Within DFT-r2SCAN, interstitial C at the perfect 60° dislocation in C (Fd3̄m) (Burgers vector 1/2⟨110⟩, line along ⟨110⟩, glide plane (111), core structure: glide set, with a 5/7 ring and its core atoms paired along the line, one defect per 10.1 Å of line) (remark: this method missed its lab check in Si) is found to have a binding energy to the dislocation (positive if they attract, Fermi level 0.06 eV above the valence band) of 7.94 eV and a binding energy to the dislocation (positive if they attract, Fermi level 3.38 eV above the valence band) of 8.98 eV. Within HSE06 on r²SCAN geometries, interstitial Ni at the core of the 30° Shockley partial dislocation with P core atoms in InP (F4̄3m) (Burgers vector 1/6⟨112⟩, line along ⟨110⟩, glide plane (111), core structure: glide set, with its core atoms paired along the line, one defect per 16.7 Å of line) (remark: the same calculation in r2SCAN missed its lab check in Si; a lower bound; includes the potential of a charged line, which depends on the cell) is found to have a binding energy to the dislocation (positive if they attract, Fermi level at mid-gap, charge -1 at the core and +1 in the bulk) of 0.45 eV. Within HSE06 on r²SCAN geometries, Cu interstitial at the Ga core of the vacancy-type Frank partial in GaAs (F4̄3m) (partial with b = 1/3⟨111⟩ bounding a (111) stacking fault, ξ ∥ ⟨110⟩, lowest-energy core of those found, 1 defect per 16.0 Å of line length) (remark: the same calculation in r2SCAN missed its lab check in Si; includes the potential of a charged line, which depends on the cell) is found to have a binding energy to the dislocation (positive if they attract, charge +1) of 0.62 eV. Within DFT-r2SCAN, Te_Sb substitutional defect at a 30° Shockley partial with Sb core in AlSb (F4̄3m) (Burgers vector 1/6⟨112⟩, line along ⟨110⟩, glide plane (111), core structure: glide set, with its core atoms paired along the line, one defect per 17.5 Å of line) (remark: this method missed its lab check in Si; the core shifts or is rebuilt, so it depends on the defects' spacing; includes the potential of a charged line, which depends on the cell) is found to have a binding energy to the dislocation (positive if they attract, Fermi level 0.14 eV above the valence band) of -0.04 eV and a binding energy to the dislocation (positive if they attract, Fermi level 0.78 eV above the valence band) of 1.06 eV. N interstitial at the Si-core Lomer dislocation in SiC (F4̄3m) (Burgers vector 1/2⟨110⟩, line along ⟨110⟩, glide plane (001), core structure: 5/7 ring, one defect per 12.3 Å of line) was studied in HSE06 on r²SCAN geometries (remark: the same calculation in r2SCAN missed its lab check in Si; may be much too strong, as the cell's other dislocations add to the shear; the crystal between the cell's cores is strongly sheared), where its binding energy to the dislocation (positive if they attract, Fermi level at mid-gap, charge 0 at the core and +1 in the bulk) equals 3.96 eV, its binding energy to the dislocation (positive if they attract, charge +3) equals 4.36 eV and its binding energy to the dislocation (positive if they attract, charge 0) equals 3.97 eV. Within HSE06 on r²SCAN geometries, undissociated screw dislocation with interstitial Si at its core, in Si (Fd3̄m) (Burgers vector 1/2⟨110⟩, line along ⟨110⟩, core structure: glide set, reconstructed with a double period, one defect per 15.4 Å of line) (remark: the same calculation in r2SCAN missed its lab check; may include the metastable core's own relaxation; the clean core has a lower form) is found to have a binding energy to the dislocation (positive if they attract, Fermi level 0.22 eV above the valence band) of 1.77 eV and a binding energy to the dislocation (positive if they attract, Fermi level 0.95 eV above the valence band) of 2.93 eV. Within r²SCAN on RPBE geometries, Bi substituting for Co at the basal ⟨a⟩ edge dislocation in Co (P6₃/mmc) (slip vector 1/3⟨11-20⟩, slip plane (0001), line sense along ⟨1-100⟩, linear defect density 1 per 8.7 Å) (remark: this method missed its lab check in other metals; this method wrongly puts fcc cobalt below hcp) is found to have a binding energy to the dislocation (positive if they attract) of 0.50 eV. Within DFT-r2SCAN, Cd_Al substitutional defect at a 30° Shockley partial with Al core in AlP (F4̄3m) (Burgers vector 1/6⟨112⟩, line along ⟨110⟩, glide plane (111), core structure: glide set, with its core atoms paired along the line, one defect per 15.5 Å of line) (remark: this method missed its lab check in Si; includes the potential of a charged line, which depends on the cell) is found to have a binding energy to the dislocation (positive if they attract, Fermi level 55% of the way up the gap, charge +1 at the core and -1 in the bulk) of 1.11 eV, a binding energy to the dislocation (positive if they attract, charge +1) of 3.03 eV and a binding energy to the dislocation (positive if they attract, charge -1) of 0.16 eV. Within DFT-PBEsol, Ta-site Ti impurity at the mixed dislocation (b = 1/2⟨111⟩, character angle 71°) in Ta (Im3̄m) (Burgers vector b = 1/2⟨111⟩, ξ = ⟨111⟩, glide on (110), linear defect density of 1 per 8.5 Å) (remark: the same calculation in r2SCAN missed its lab check) is found to have a binding energy to the dislocation (positive if they attract) of 0.38 eV. Within DFT-r2SCAN, Ti interstitial at the 90° Shockley partial dislocation in Ge (Fd3̄m) (Burgers vector 1/6⟨112⟩, line along ⟨110⟩, glide plane (111), core structure: glide set, with the double-period reconstruction, one defect per 16.1 Å of line) (remark: this method missed its lab check in Si) is found to have a binding energy to the dislocation (positive if they attract, Fermi level at mid-gap, charge 0 at the core and +1 in the bulk) of 0.96 eV. Within DFT-r2SCAN, Zn_Al substitutional defect at a 30° Shockley partial with Al core in AlAs (F4̄3m) (Burgers vector 1/6⟨112⟩, line along ⟨110⟩, glide plane (111), core structure: glide set, with its core atoms paired along the line, one defect per 16.1 Å of line) (remark: this method missed its lab check in Si; includes the potential of a charged line, which depends on the cell) is found to have a binding energy to the dislocation (positive if they attract, Fermi level 0.69 eV above the valence band) of 1.11 eV and a binding energy to the dislocation (positive if they attract, Fermi level 1.4 eV above the valence band) of -0.03 eV. Within dielectric-dependent r²SCAN hybrid on r²SCAN geometries, Ti_Al at an (a+c)-type threading mixed dislocation in AlN (P6₃mc) (Burgers vector b = 1/3⟨11-23⟩, ξ ∥ [0001], glide plane (11̄00), most stable core structure found, defect spacing of 10.0 Å along the dislocation line) (remark: the same calculation in r2SCAN missed its lab check in Si; may not be converged with the cell's size) is found to have a binding energy to the dislocation (positive if they attract, charge +1) of 1.00 eV. Within dielectric-dependent r²SCAN hybrid on r²SCAN geometries, interstitial Na at the core of the 30° Shockley partial dislocation with Te core atoms in ZnTe (F4̄3m) (Burgers vector 1/6⟨112⟩ on the (111) glide plane, line ∥ ⟨110⟩, lowest core energy found, defect spacing 17.3 Å along the line) (remark: the same calculation in r2SCAN missed its lab check in Si; includes the potential of a charged line, which depends on the cell) is found to have a binding energy to the dislocation (positive if they attract, charge +1) of 0.97 eV. F substituting for N at an a-type threading edge dislocation (TED) in GaN (P6₃mc) (Burgers vector 1/3⟨11-20⟩, line along [0001], glide plane (1-100), core structure: 5/7 ring, one defect per 10.4 Å of line) was studied in HSE06 on r²SCAN geometries (remark: the same calculation in r2SCAN missed its lab check in Si), where its binding energy to the dislocation (positive if they attract, Fermi level 51% of the way up the gap, charge 0 at the core and +2 in the bulk) equals 2.50 eV and its binding energy to the dislocation (positive if they attract, charge 0) equals 4.58 eV. Within HSE06 on r²SCAN geometries, undissociated screw dislocation with interstitial Mg at its core, in BN (F4̄3m) (Burgers vector 1/2⟨110⟩, line along ⟨110⟩, lowest-energy core found, one defect per 10.2 Å of dislocation line) (remark: the same calculation in r2SCAN missed its lab check in Si) is found to have a binding energy to the dislocation (positive if they attract, Fermi level 1.71 eV above the valence band) of 5.88 eV and a binding energy to the dislocation (positive if they attract, Fermi level 4.51 eV above the valence band) of 9.07 eV. Within HSE06 on r²SCAN geometries, Au_B substitutional defect at a 90° Shockley partial with B core in BAs (F4̄3m) (Burgers vector 1/6⟨112⟩, line along ⟨110⟩, glide plane (111), core structure: glide set, with the double-period reconstruction, one defect per 13.5 Å of line) (remark: the same calculation in r2SCAN missed its lab check in Si) is found to have a binding energy to the dislocation (positive if they attract, Fermi level at mid-gap, charge 0 at the core and -1 in the bulk) of 2.10 eV, a binding energy to the dislocation (positive if they attract, charge +1) of 2.70 eV and a binding energy to the dislocation (positive if they attract, charge 0) of 2.32 eV. Si_P substitutional defect in the P core of a 60° full dislocation in GaP (F4̄3m) (Burgers vector 1/2⟨110⟩, line along ⟨110⟩, glide plane (111), core structure: glide set, with a 5/7 ring and a single period, one defect per 15.4 Å of line) was studied in HSE06 on r²SCAN geometries (remark: the same calculation in r2SCAN missed its lab check in Si; includes the potential of a charged line, which depends on the cell), where its binding energy to the dislocation (positive if they attract, Fermi level 0.68 eV above the valence band) equals 1.94 eV and its binding energy to the dislocation (positive if they attract, Fermi level 1.51 eV above the valence band) equals 0.35 eV. Within HSE06 on r²SCAN geometries, H_i at the ⟨c⟩ screw threading dislocation core in ZnO (P6₃mc) (pure screw, b = [0001] along its own line, minimum-energy core found, single defect in a cell 10.4 Å long along the line) (remark: the same calculation in r2SCAN missed its lab check in Si) is found to have a binding energy to the dislocation (positive if they attract, Fermi level 0.39 eV above the valence band) of 1.63 eV and a binding energy to the dislocation (positive if they attract, Fermi level 2.42 eV above the valence band) of 1.63 eV. Within dielectric-dependent r²SCAN hybrid on r²SCAN geometries, O_Sb substitutional defect at a 30° Shockley partial with Sb core in GaSb (F4̄3m) (Burgers vector 1/6⟨112⟩, line along ⟨110⟩, glide plane (111), core structure: glide set, with its core atoms paired along the line, one defect per 17.3 Å of line) (remark: the same calculation in r2SCAN missed its lab check in Si; includes the potential of a charged line, which depends on the cell; an electronic state is unsure) is found to have a binding energy to the dislocation (positive if they attract, charge -1) of 1.50 eV.